Computed values

| crystal | symmetry | case | method | remark | result | experiment |
|---|---|---|---|---|---|---|
| monoclinic HfO2 | P21/c | interstitial Ti, in its lowest form at each charge | DFT-HSE06 | the spin is unsure; not checked against measurements | E(+3/+2) - E_VBM 3.21 eV; rate of change with pressure of ET − EV for the (+3/+2) level -13 meV/GPa; pressure coefficient of the (+3/+2) transition level relative to the conduction band, as depth below the CBM 13 meV/GPa | - |
| diamond cubic Si | Fd-3m | interstitial Ti | DFT-HSE06 | a lower state may be missing; less sure for a partly filled d or f shell; this method missed its lab check | E(+1/0) - E_VBM 0.96 eV; E_CBM - E(+1/0) 0.18 eV | Si (Fd-3m): defect level above the valence band = 0.89 eV (for Ti, donor (0/+), interstitial), defect level below the conduction band = 0.27 eV (for Ti, donor (0/+), interstitial) |
| 4H-SiC | P63mc | interstitial Ta | r²SCAN with HSE06 band edges | a lower state may be missing; spin-orbit coupling matters here, and is left out; less sure for a partly filled d or f shell; a charge may not be stable; an unsure finite-size correction; the host's gap may be too narrow | E(+5/+4) - E_VBM 0.04 eV; E_CBM - E(+5/+4) 3.10 eV | - |
| Ru on Mo's site in free-standing monolayer 2H-MoS2 | - | - | rev-vdW-DF2 | such values missed their lab check | E(+2/+1) - E_VBM -0.15 eV; E_CBM - E(+2/+1) 1.88 eV; vacuum-referenced (+2/+1) charge transition level -6.31 eV; E(+1/0) - E_VBM 0.66 eV; E_CBM - E(+1/0) 1.07 eV; vacuum-referenced (+1/0) charge transition level -5.50 eV | - |
| polar orthorhombic zirconia | - | carbon substitutional on zirconium | r²SCAN with HSE06 band edges + a polaron self-interaction correction | the carriers may be the host's own; a charge may not be stable; the host's gap may be too narrow; the carriers probably lie mostly on the host's atoms | E(+3/+1) - E_VBM 0.74 eV; E_CBM - E(+3/+1) 4.76 eV | - |
| IGZO | P2/m | defect pair of an indium-site vacancy and a tungsten substitutional on indium, ordered cation sublattice, most stable configuration taken separately for each charge state | DD-r²SCAN | not checked against measurements | E(0/-1) - E_VBM 3.32 eV; rate of change with pressure of ET − EV for the (0/-1) level -15 meV/GPa; pressure coefficient of the (0/-1) transition level relative to the conduction band, as depth below the CBM 38 meV/GPa | - |
| P_In in free-standing monolayer InSe | - | - | DFT-HSE06 | such values missed their lab check | E(0/-1) - E_VBM 2.48 eV; E_CBM - E(0/-1) -0.21 eV; vacuum-referenced (0/-1) charge transition level -3.95 eV; E(-1/-2) - E_VBM 2.59 eV; E_CBM - E(-1/-2) -0.32 eV; vacuum-referenced (-1/-2) charge transition level -3.85 eV | - |
| Si2CN4 | Aea2 | As on C's site | DFT-HSE06 | a lower state may be missing; a charge may not be stable; the carriers may be the host's own; the host's gap may be too narrow; this method missed its lab check | E(+1/0) - E_VBM 0.11 eV; E_CBM - E(+1/0) 5.70 eV | - |
| α-gallium oxide | R-3c | fluorine substitutional on oxygen | r²SCAN with HSE06 band edges + a hydrogenic model with r²SCAN's band mass | the host's gap may be too narrow; this method missed its lab check | E(+1/0) - E_VBM 4.62 eV; E_CBM - E(+1/0) 0.02 eV | - |
| c-boron nitride | - | carbon substitutional on nitrogen, energetically preferred configuration in each charge state | DD-r²SCAN | not checked against measurements | E(+1/0) - E_VBM 0.55 eV; rate of change with pressure of ET − EV for the (+1/0) level -7 meV/GPa; pressure coefficient of the (+1/0) transition level relative to the conduction band, as depth below the CBM 11 meV/GPa | - |
| cubic indium oxide | - | interstitial iron | DD-RSH-CAM | a lower state may be missing; less sure for a partly filled d or f shell; the carriers may be the host's own; a charge may not be stable; the host's gap may be too wide; this method missed its lab check | E(+4/+3) - E_VBM 0.33 eV; E_CBM - E(+4/+3) 3.35 eV | - |
| S_W in freestanding 1L WS2 (2H phase, biaxial strain ε = −2%) | - | - | r²SCAN+rVV10 | such values missed their lab check | E(+1/0) - E_VBM 0.06 eV; E_CBM - E(+1/0) 2.05 eV; vacuum-referenced (+1/0) charge transition level -5.81 eV; E(0/-1) - E_VBM 1.38 eV; E_CBM - E(0/-1) 0.72 eV; vacuum-referenced (0/-1) charge transition level -4.48 eV | - |
| C | Fd-3m | F on C's site, net spin 2 μB at charge -1 and 1 μB at charge -2 | DD-r²SCAN | - | E(-1/-2) - E_VBM 5.30 eV; E_CBM - E(-1/-2) 0.28 eV | - |
| zinc-blende SiGe | - | interstitial iron, chemically ordered alloy, total spin moment of 3 μ_B in the +1 charge state and 2 μ_B in the 0 charge state | DD-r²SCAN | - | E(+1/0) - E_VBM 0.45 eV; E_CBM - E(+1/0) 0.64 eV | - |
| zinc-blende aluminum arsenide | F-43m | interstitial chromium | r²SCAN with HSE06 band edges | a lower state may be missing; less sure for a partly filled d or f shell; a charge may not be stable | E(+2/+1) - E_VBM 0.14 eV; E_CBM - E(+2/+1) 1.95 eV | - |
| 2H-tungsten diselenide | P63/mmc | carbon substitutional on selenium | DD-RSH-CAM | - | E(0/-1) - E_VBM 0.84 eV; E_CBM - E(0/-1) 0.67 eV | - |
| beta-silicon nitride | - | interstitial platinum | G0W0 from r²SCAN + r²SCAN relaxation energies | a lower state may be missing; spin-orbit coupling matters here, and is left out; less sure for a partly filled d or f shell; the host's gap may be too narrow; not converged with the cell's size; not checked against measurements | E(+1/0) - E_VBM 2.15 eV; E(0/-2) - E_VBM 4.37 eV | - |
| rutile GeO2 | P42/mnm | Co on Ge's site, in its lowest form at each charge | DFT-r2SCAN | not checked against measurements | E(0/-1) - E_VBM 0.77 eV; rate of change with pressure of ET − EV for the (0/-1) level 14 meV/GPa; pressure coefficient of the (0/-1) transition level relative to the conduction band, as depth below the CBM 38 meV/GPa | - |
| N on O's site in amorphous In-Ga-Zn oxide (In:Ga:Zn = 2:1:1) | - | at an O site originally bonded to Ga at 1.87 Å, In at 2.05 Å, In at 2.14 Å | DFT-r2SCAN | a learned potential made the glass; not checked against measurements, and a related check on crystals missed; one site in one model | E(+1/-1) - E_VBM 0.35 eV | - |
| α-alumina | - | phosphorus substitutional on oxygen, μ_tot(q = +1) = 0 μB, μ_tot(q = 0) = 1 μB | DFT-r2SCAN | this method missed its lab check | E(+1/0) - E_VBM 2.74 eV; E_CBM - E(+1/0) 4.41 eV | - |